Compound	Space group	Case	Method	Result
LaNi2B2C	I4/mmm	-	r2SCAN+rVV10	density of states within about 0.2 eV of the Fermi energy 0.359 states/eV per atom
monoclinic NbWGe₂Si₂	C2/m	-	r2SCAN	E_form -0.2 eV per atom
tilasite (CaMgAsO₄F)	-	P = 4 GPa	HSE06	calculated E_gap 6.5 eV
Mg2Zn4Se5Te	P3m1	-	HSE06	E_form -1.0 eV per atom